Simulation summary

rock-salt stannous selenide (space group Fm-3m), substitutional Ir on the Sn site, 1 in 16
functional: vdW-DF2
remark: doubtful
total spin moment m_s of the cell: 0.995 Bohr magnetons
largest single-site spin moment (m_max): 0.329 Bohr magnetons

WZn2O4 (space group C2/c), (001) surface plane, 10.8 Å film
functional: WC
remark: doubtful: the cells may differ in a second way, such as a distortion that only some of them made, so their differences needn't come from the stated change
conduction band minimum below the vacuum level: 3.1 eV

SnAgFrF6 (space group P312)
functional: DFT-PBEsol
arithmetic mean of the Voigt and Reuss shear moduli: 5.83 GPa
aggregate Young's modulus Y (VRH): 16.02 GPa
elastic stiffness coefficient c11: 35.85 GPa
elastic stiffness coefficient c12: 27.31 GPa
elastic stiffness coefficient c13: 14.26 GPa
elastic stiffness coefficient c33: 22.22 GPa

Y2MgGeO6 (space group R-3), (11-20) surface plane, 8.1 Å film
functional: DFT-HSE06
calculated lowest direct bandgap: 4.999 eV

Ag2CaSiSe4 (space group I222), (100) surface plane, 3.5 Å film
functional: HISS
calculated lowest direct bandgap: 3.304 eV

Tb3Mn3Ga2Si (space group P31m)
functional: PBEsol+DMFT
largest paramagnetic-state d-shell local moment at long times: 2.847 Bohr magnetons
largest instantaneous d-electron local moment: 3.202 Bohr magnetons

AgC4N3 (space group Ima2)
functional: DD-RSH-CAM
calculated maximum bandgap in the neighbourhood of the Fermi energy: 6.258 eV
calculated occupied-unoccupied gap: 6.258 eV

Al3Co2 (space group P-3m1)
functional: DFT-r2SCAN
mean atomic volume: 13 Å³ per atom

InScS2 (space group P6_3/mmc), (11-20) surface plane, 3.7 Å film
functional: AM05
IP: 5.5 eV

AgAu2RhSc4 (space group R-3m), (11-20) surface plane, 9.4 Å film
functional: DFT-PBEsol
work function φ: 3.5 eV

CdTl2GeSe4 (space group I-42m), neutral Tl vacancy, 32-atom cell, from the pure elements
functional: rVV10
remark: doubtful: it includes the strain energy of another functional's geometry
defect formation enthalpy ΔH_f: 1.2 eV

BeHg4Te5 (space group Cm)
functional: PET-MAD-S 1.6 (machine-learned potential)
lowest ω_opt(Γ) (< 0 if imaginary): 20.04 cm^-1